We ran PET-MAD-S 1.6 (machine-learned potential) on Rb<sub>2</sub>HgSe (Fm-3m) (remark: without LO-TO splitting) and found that its highest phonon wavenumber at q = 0 (without LO–TO splitting) is 86 cm-1. We ran HSE06 on InGa<sub>3</sub>Al<sub>2</sub>As<sub>6</sub> (Cm) (remark: without LO-TO splitting) and found that its highest phonon wavenumber at q = 0 (without LO–TO splitting) is 365 cm-1.